Calculated properties

| Compound | Space group | Case | Functional | Remark | Result |
|---|---|---|---|---|---|
| amorphous SiO2 with 4.1 OH per nm² | - | N atom (in C12H33HfN4; bonded to H, 2 C and Hf; donating an H bond to O) of reacted Hf(NEtMe)4 (turned into C12H33HfN4 (with H from the slab, on O)), coverage 0.69 per nm² | r2SCAN+rVV10 | one small patch, and a learned potential made the glass; the surface is metastable, as it has a lower form; other products may be lower | bond length N-H 1.02 Å; bond length N-C 1.48 Å; bond length N-Hf 2.50 Å; hydrogen-bond length from H to its acceptor (donated to O) 2.21 Å; height above the adsorbate-free surface's top heavy atom -0.1 Å |
| tetragonal KNbO3 with a 180° domain wall parallel to (110) | - | -3% in-plane biaxial strain, polar axis out of plane | HSE06 on r2SCAN+rVV10 geometries | not checked against measurements | wall energy 45.8 mJ/m² |
| low-density amorphous InGaZnO4 (5.53 g/cm³) | - | O atom (neighbours Ga at 1.85 Å (which has 4 O), Ga at 1.87 Å (4 O), Zn at 1.96 Å (4 O)), no defects, quench #4 | HSE06 ΔSCF on r2SCAN geometries | not checked against measurements; a learned potential made the glass | core-level O 1s binding-energy shift (relative to its element's mean in the defect-free film) 0.65 eV |
| rutile SnO2 | P42/mnm | N on O's site next to Nb on Sn's site, charge 0, atom: Sn with 5 O at 2.05 to 2.08 Å and 1 N at 2.08 Å, 2.1 Å from the defect | r²SCAN | - | Bader charge of Sn (ground state) 2.52 e; change in the Bader charge of Sn (from the perfect crystal) -0.06 e |